| Compound | Space group | Method | Shear modulus of elasticity [GPa] | Young's modulus E [GPa] |
|---|---|---|---|---|
| Fe4Co | I4/mmm | DFT-r2SCAN | 93 | 240 |
| F8 K2 Ni3 | C2/m, no. 12 | DFT-r2SCAN | 18 | 48 |
| Ni4 Ta3 | I4/mmm, no. 139 | DFT-r2SCAN | 90 | 239 |
| Co1 O3 Ti1 | R3c, no. 161 | r2SCAN+U | 77 | 204 |